Simulation summary

| Formula | Case | Method | Remark | Reverse barrier referenced to the products adsorbed separately [eV] |
|---|---|---|---|---|
| the reaction HF* → F* + H* on Mo(110) precovered with 10.7 O per nm² | 1.12 nm² cell | r2SCAN+rVV10//rev-vdW-DF2 | the same calculation in rev-vdW-DF2 missed its lab check on clean surfaces' barriers; the layer rearranges into a lower form than its reference; the layer has a lower arrangement that the search missed | 2.12 |